First-principles data

* HfTiOS in P63mc: r2SCAN+SOC volume per atom 13.1 Å3/atom
* SiN2 in Pa-3, +2% uniaxial strain along [111]: SevenNet-l3i5 (machine-learned potential) volume per atom 7.6 Å3/atom
* Mg4IrCu in I422: vdW-DF-cx D(E) averaged from about 0.4 eV below to about 0.4 eV above EF 0.285 states/eV per atom
* Co4Ca2Si2GeSb in Amm2: DFT-PBEsol polycrystalline longitudinal sound velocity 5.760 km/s, polycrystalline transverse sound velocity 3.333 km/s, elastic-constant Debye temperature TD 438.4 K
* PtAs2 in C2/c: DFT-PBEsol effective mass of electrons 0.12 m0
* Pb2SnI6 in C2/m: r2SCAN+rVV10 E_form -0.94 eV per atom
* Pt3W in P4/mmm: PET-OMAD-S (machine-learned potential) Hill shear modulus 99.28 GPa, polycrystalline Young's modulus (Hill) 266.0 GPa, elastic constant C11 459.1 GPa, elastic constant C12 161.7 GPa, elastic constant C13 212.8 GPa, elastic constant C33 398.1 GPa
* Ag2In2Zr2TeSe5 in Pm: AM05 (remark: doubtful: it includes the strain energy of another functional's geometry) formation energy referenced to the P21/m phases of AgInZrTe3 and AgInZrSe3 20.92 meV per atom
* ordered SnSi1.5Ge0.5C2 in P3m1, +1% strain applied along the [11-20] axis: DFT-r2SCAN average transverse strain -0.189 %
* CuSiSO2 in Pmc21: DFT (LDA) (remark: doubtful: it includes the strain energy of another functional's geometry) E_form -1.49 eV per atom
* Ir2TiHfY in F222: DFT (LDA) D(E) averaged from about 0.4 eV below to about 0.4 eV above EF 0.821 states/eV per atom
* CuBaTe2 in I-4m2: WC softest optical mode frequency at q = 0 (negative if unstable) 33.77 cm⁻¹